Computed values

compound  symmetry  functional  ω_max [cm-1]  frequency of the uppermost LO branch as q → 0 [cm-1]  first moment of the normalized phonon density of states [cm-1]  Θ_D from the first moment of the phonon DOS [K]  widest phononic band gap [cm-1]  E_ZPE [meV per atom]
indium aluminum arsenide (In2AlAs3)  I-4m2  r²SCAN+rVV10  362  362  177  339  51  32.8
calcium yttrium rhodium oxide (Ca3YRhO6)  R-3c  r²SCAN  638  638  312  599  20  58.1